- YAgZrS4 (space group Imma), Bi substituting for S (next to 1 Ag, 2 Y and 1 Zr), 1 in 16: DD-PBE0 (remark: doubtful) net spin moment of the cell 1 μB, largest spin moment on one atom 0.296 μB
- ZrSSe (space group #6), Ta substitutional on Zr (next to 4 S and 2 Se), 1 in 8: GGA-PBEsol (remark: doubtful: the moment doesn't fit the electron count, so bands are partly filled on this k-mesh) net spin moment of the cell 0.630 μB, largest spin moment on one atom 0.329 μB